When fluorine interstitial in melt-quenched amorphous InGaZnO4 (270 K/ps) (site where it relaxes to a fluoride ion in the -1 charge state, F coordinated to two In (2.17, 2.17 Å) and one Zn (2.27 Å), Fermi level at the CBM, referenced to ½F2) is calculated with DD-PBE0 (remark: a learned potential made the glass; not checked against measurements; one site in one model), the formation energy at charge -1 is -3.64 eV.